PET-OMat-S (machine-learned potential) gives CaInVF6 (P312) (remark: without LO-TO splitting) a highest Γ-point phonon frequency of 474 cm-1.

DFT (r2SCAN) gives MgZn4Se3Te2 (R3m) ((0001) biaxial strain, ε∥ = +2%, ε⊥ = 0) a strain energy per atom of 7.737 meV atom⁻¹ and a half-trace of the in-plane stress tensor (compression negative) of 2.285 GPa.

hybrid DFT (HSE06) predicts that Zr3Pd4P4 (I-42m) has a computed band gap of 0.00 eV.

DFT (LDA) gives Mn3ZnC (Pm-3m) a magnetic moment per atom of 0.81 μB per atom. Experimentally, it has a saturation moment per atom of 0.948 μB (perovskite, printed per Mn atom).

hybrid DFT (HSE06) gives CaInP (P3m1) a computed smallest direct gap of 1.534 eV.

BEEF-vdW predicts that La2LuNi2 (Cmmm) has a heat of formation of -0.29 eV atom⁻¹.

DFT (r2SCAN) predicts that Na2InSbBr6 (R3) has a density of 3.779 g/cm^3, a mean NN distance of 2.891 Å, an a of 7.517 Å, a unit-cell parameter c of 20.53 Å and a mean nearest-neighbour (NN) distance of bromine for a coordination number of 4 of 3.019 Å.

DFT (PBEsol) predicts that LaTi2CoIr (Cmcm) has a density of states within about 0.2 eV of the Fermi energy of 0.910 states/eV per atom.

evGW0@r²SCAN predicts that silicon carbide (Imm2) ((100) plane strained biaxially by +1.6%) has a computed band gap of 1.15 eV. Experimentally, unstrained SiC (6H, P63mc) has a band gap of 3.05 eV.

MS-PBEl predicts that D03 Cu3Al (under uniaxial strain of +0.75% in the [111] direction) has an atomic volume of 12.2 Å^3/atom.

DFT (r2SCAN) predicts that RbZn4P2As (P4/mmm) has a lowest q = 0 optical phonon frequency ν_opt (minus sign if imaginary) of 45.31 cm-1.

hybrid DFT (HSE06) gives In3Al2N4As (R3m) ((10-10) plane strained biaxially by -3%) a density of states within about 0.2 eV of the Fermi energy of 0.041 states/eV per atom, a strain energy per atom of 19.92 meV atom⁻¹ and a half-trace of the in-plane stress tensor (compression negative) of -6.977 GPa.

HISS predicts that Sr3LaFe4C4 (I4mm) (keeping the Ca3LaFe4C4 lattice) has a density of states within about 0.4 eV of the Fermi energy of 0.361 states/eV per atom.

optB88-vdW gives BaCuSi (P-6m2) a density of states within about 0.2 eV of the Fermi energy of 0.807 states/eV per atom and an average Fermi velocity of 3.542 10⁵ m/s.

optB88-vdW predicts that Ti4CN3 (Pmmm) (keeping the Zr4CN3 lattice) has a density of states within about 0.2 eV of the Fermi energy of 0.581 states/eV per atom.

PBEsol on HSE06 bands+SOC gives 2H-WSe2 (P63/mmc) (+1.8% shear strain between [11-20] and [0001]) (remark: doubtful) an electron mobility averaged over all directions at room temperature of 208.9 cm²/Vs. As measured, unstrained WSe2 (P63/mmc) has an electron mobility of 100 cm²/(V s).